DFT results

Calculations on the reaction NH2* + H* → NH* + H2(g) (elimination from an adsorbed fragment; the group's H leaves with the other site's H) at two bonded surface atoms (Al-NH2 and N-H) on AlN (10-10) surface, otherwise clean (lateral cell area of 1.23 nm²) with rev-vdW-DF2//r2SCAN+rVV10 (remark: not checked against measurements; other bonds change too; the path's product lies well above the lowest; the surface rearranged as it relaxed) yield a desorption energy E_des (gaseous product) of 0.09 eV.
With r2SCAN+rVV10, we obtain for a surface Br atom (bonded to Al of the adsorbate; 2.7 Å above the adsorbate-free surface's top heavy atom) beside reacted AlMe3 (split into C2H6AlBr (with Br from the slab, with no bond to the surface) and CH3 (on Si)) on Br-terminated Si(100)-(2×1) (one Br per dimer atom) (surface coverage 0.85 nm⁻²) (remark: other products may be lower) a bromine–aluminum bond distance to the adsorbate of 2.28 angstrom.
Calculations on N on O's site next to Ti on Mg's site in MgO (Fm-3m) (charge +2, spin 1/2, about C2v symmetry, nucleus: Ti with 5 O at 1.98 to 2.01 Å and 1 N at 2.00 Å, part of the defect, 2.0 Å from the atom with the most spin) with r2SCAN on HSE06 geometries (remark: transition-metal guests' couplings missed their lab check; in a test radical the isotropic part was over 25% off the all-electron value) yield an A_iso(⁴⁷Ti) of 6.97 MHz and an A_dip(⁴⁷Ti) (A∥ = A_iso + 2A_dip) of -0.18 MHz.
With LAK on r2SCAN geometries, we obtain for an O atom (bonded to 2 Ga and 1 Zn; 3.41 Å from the defect) at an O vacancy (charge +2; the missing O was bonded to 2 Ga and 1 Zn; nearest metals Zn at 1.9 Å, Ga at 1.9 Å, Ga at 3.0 Å, Zn at 3.3 Å and Ga at 3.5 Å) in amorphous Ga-Zn oxide (Ga:Zn = 2:1) (remark: such values missed their lab check; a learned potential made the glass) an oxygen-17 quadrupolar coupling C_Q of 5.21 MHz.
With ωB97M-V/SMD//B3LYP-D4, we obtain for the first-formed intermediate in the aqueous reaction of HF2⁻ with the ZrO2 model cluster Zr(OH)3-OZr(OH)3 that breaks the zirconium–oxygen bond (6 further explicit waters, etchant at 1 mol/L, a path on which the metal first binds the new group; at this point: with the bond whole and a new group other than water on the metal) a Zr–O(leaving group) Wiberg bond index of 0.48, an intrinsic atomic orbital partial charge on the central zirconium atom of 1.76 e, an IAO partial charge of the leaving oxygen atom of -0.82 e and a Wiberg bond index (WBI) for the new Zr-F bond of 0.54.
With r2SCAN, we obtain for Mn on Ga's site next to S on N's site in wurtzite GaN (P63mc) (charge 0, Cs symmetry, local vibrational mode: the highest of 3, in a phonon gap) a fraction of the mode's kinetic energy localized on the defect's S atom of 0.75, a mode KE fraction on one Ga at 2.23 Å from defect S (higher of 2 values) of 0.15, a lower of the kinetic energy distribution (KED) fractions for the 2 gallium atoms 2.23 Å from the defect's sulfur of 0.06 and a polar angle θ of the displacement relative to c (defect S) of 75 deg.
With r2SCAN+rVV10, we obtain for TiO2:B (anatase, 3 B_Ti and 1 B_int in 16 formula units) (lowest-energy config. found, stress σ = 0, s.g. P1) (remark: not checked against measurements) a mean bond distance around Ti of 1.928 angstrom, an effective coordination number (ECoN) of Ti of 5.4, a mean bond distance around B of 1.397 angstrom and an effective coordination number (ECoN) of B of 3.2.
With optB86b-vdW, we obtain for a bilayer of GaSe-type GaInS2 (S-In-Ga-S from the bottom) on GaSe-type GaInS2 (S-Ga-In-S from the bottom) sliding from AbbA BccB to AbbA CaaC stacking (anion positions in capital letters, lowest atomic plane first) (remark: not checked against measurements; this method probably binds layers somewhat too strongly) an energy per unit area required to separate the layers of 19.23 meV/Å^2, a sliding activation barrier E_a of 15.08 meV per unit cell and a barrier height per unit area along the sliding path of 1.256 meV/Å^2.
With PBE0-D3(BJ) on r2SCAN+rVV10 geometries, we obtain for the reaction La-O + HF → La-F + H-O of one molecule with one La-O bond in La2Hf2O7 (amorphous) (single 2.43 Å bond chosen for low E_TS, 5 O around the attacked La, 1 Hf and 2 La around the leaving O, whose other bonds make 118° and 129° with this one) (remark: the same calculation in r2SCAN+rVV10 missed its lab check on reaction energies; a learned potential made the glass; other bonds change too; the search is unsure in glasses with a metal; the molecule falls apart with no barrier; the attacked bond doesn't fully break) a reaction energy relative to the gas-phase molecule and the pristine glass (negative = exothermic) of -1.80 eV.
Calculations on MeOH adsorbed on Ge(100)-(2×1), with one SH and one H on each dimer, and every SH on the same side of the row (coverage 0.78 per nm², intact) with r2SCAN+rVV10 yield a Bader charge on the adsorbate (net, positive for electron loss) of -0.02 e and an adsorption-induced vacuum level shift of -0.23 eV.
With DD-PBE0, we obtain for H at an interstitial site in a-SnO2 (sample-averaged, E_F = CBM, ½H2 reference) (remark: a learned potential made the glass; the activation energy is too high, to judge by measurements on In-Ga-Zn oxides) a combined formation (lowest) and long-range migration energy, E_f + E_b, in the +1 charge state of -0.21 eV.
With ωB97M-V/SMD//B3LYP-D4, we obtain for the intermediate in the aqueous cleavage of the Si-C bond of Si(OH)3-CF3 (a cluster model of a low-k film, as made or after a plasma) by acid hydrolysis with H3O⁺ (3 further explicit waters, etchant at 1 mol/L, associative path; at this point: adduct) a Si–C(leaving group) Wiberg bond index of 0.60, an intrinsic atomic orbital partial charge on the central silicon atom of 1.76 e and an IAO partial charge of the leaving carbon atom of 0.55 e.
With HSE06, we obtain for Zr_ad on free-standing ML h-BN an equilibrium charge state at midgap of 0.00 e, a most positive stable charge state of 1 e and a lower end of the range of stable charges of -1 e.
With PBEsol ΔSCF on HSE06 geometries, we obtain for a Si atom (bonded to 2 O at 1.64 to 1.66 Å, 1 N at 1.80 Å and 1 Si at 2.58 Å; 1.5 Å from the defect's centre; 2.6 Å into the amorphous SiO2 from the interface at the Si face (0001) of 4H-SiC) at an O vacancy (charge 0; 3.9 Å into the amorphous SiO2 from the interface at the Si face (0001) of 4H-SiC) in a stack of nitrided SiO2 on the (0001) and (000-1) faces of 4H-SiC (remark: atoms' shifts narrowly missed their lab check; one small model of the interface; the frozen core made Si's shifts 12% too large in test molecules; includes this model's interface dipole) a Si 2p binding energy shift with respect to the average in the interior of defect-free 4H-SiC of 1.40 eV, a ΔE_init(Si 2p) relative to the mean binding energy inside defect-free 4H-SiC of 0.94 eV and a screening term in ΔE_B(Si 2p), with the mean line inside the defect-free 4H-SiC taken as zero of 0.46 eV.
Calculations on the reaction O-H* + TaCl5 → O-TaCl4* + HCl (first ligand exchange) on hydroxylated hexagonal La2O3(0001), with 10.0 OH per nm² (1.20 nm² cell) with HSE06-D3(BJ)//r2SCAN+rVV10 (remark: not checked against measurements; other bonds change too) yield an adsorption energy prior to reaction, negative for binding of -4.46 eV.
With LDA + Kubo-Greenwood on PBEsol geometries, we obtain for amorphous Co35Ti65 (melt-quenched, begun with parallel moments, atoms at rest, two spin channels in parallel) (remark: the same calculation in PBEsol missed its lab check on glasses; spin mixing could raise it; a learned potential made the glass) a ρ_res of 155 μΩ-cm.
With HSE06 on r2SCAN geometries, we obtain for Mg substituting for Ga at the P core of the Lomer edge dislocation in GaP (F-43m) (Burgers vector 1/2⟨110⟩, line along ⟨110⟩, glide plane (001), core structure: 5/7 ring, one defect per 15.4 Å of line) (remark: the same calculation in r2SCAN missed its lab check in Si; includes the potential of a charged line, which depends on the cell; the crystal between the cell's cores is strongly sheared) a defect–dislocation binding energy at E_F = E_V + 0.37 eV, positive for attraction of 1.35 eV and a defect–dislocation binding energy at E_F = E_V + 1.59 eV, positive for attraction of 1.35 eV.
With r2SCAN+rVV10, we obtain for the reaction HCl(g) → Cl(surface) + 1/2 H2(g) on initially bare Ru(10-10), after adsorbing 6.5 Cl per nm² (0.92 nm² cell) (remark: this method missed its lab check; r2SCAN+rVV10's magnetism here may be an artefact) a mean energy change of the reaction on going from zero to this coverage of -1.72 eV.
Calculations on monoclinic (P21/c) HfO2 with Mg on 3.12% of the cation sites and W on 3.12% of the cation sites (stress-free, one quasi-random Hf30MgWO64 cell) with LDA (remark: not checked against measurements) yield a minimum pseudocubic lattice parameter of 5.041 angstrom, a middle pseudocubic lattice parameter of 5.130 angstrom and a maximum pseudocubic lattice parameter of 5.207 angstrom.
Calculations on the N-terminated (10-11) surface of epsilon-phase TaN containing one Pt-on-Ta point defect at a depth of 3.3 Å with RPBE on rescaled rev-vdW-DF2 geometries (remark: the same calculation in rev-vdW-DF2 missed its lab check on pure metals) yield an energy to replace one tantalum atom with platinum using the elemental solids as reservoirs of 3.71 eV.
With PBEsol on HSE06 geometries, we obtain for the Hf-Ca pair (HfAl–CaAl) in α-Al2O3 (charge -1, spin 1/2, about C3 symmetry, nucleus: Al with 6 O at 1.84 to 2.01 Å, 3.52 Å from the atom with the most spin, mean of 3 alike) (remark: the isotropic part lacks core polarization) an isotropic hyperfine parameter a for ²⁷Al of -0.29 MHz and a b(²⁷Al) = (A_∥ − A_iso)/2 of 0.54 MHz.
Calculations on Hf0.5Zr0.5O2 with the monoclinic P21/c structure and dual cation substitution by Sc (12.5%) and Mo (6.25%) (zero stress, one Hf13Zr13Sc4Mo2O64 special quasirandom structure (SQS)) with LDA (remark: not checked against measurements) yield an energy above the polar orthorhombic phase (Pca2_1) of -50.5 meV per formula unit.
With HSE06 ΔSCF on r2SCAN geometries, we obtain for the N-N pair (NO–NO) in alpha-quartz GeO2 (charge 0, atom: O with 2 Ge at 1.77 Å, 2.4 Å from the defect) (remark: such values missed their lab check) an O 1s core-level shift relative to the perfect crystal of 0.15 eV.
With r2SCAN, we obtain for an O atom (bonded to 3 Ga; 2.75 Å from the defect) (the lower in shift of 2 such) at an O vacancy with one H 3.2 Å away (charge -1; as H on metal; the missing O was bonded to 3 Ga; the metals nearest to the vacant site are Ga at 1.6 Å, In at 1.8 Å, Ga at 2.1 Å, Ga at 3.1 Å and Ga at 3.4 Å) in a-InGaO (In:Ga = 1:5) (remark: not checked against measurements; a learned potential made the glass; metals trap two of the electrons, and in HSE06 such forms are almost never as stable as charge +1; without the cell's charged background, about 0.2 eV higher per unit of positive charge; with the core hole its sign may differ) an initial-state chemical shift of the O 1s binding energy from its mean in the defect-free film of -0.21 eV and an initial-state O 1s core-level binding energy shift relative to the same atom in the defect-free structure of -0.32 eV.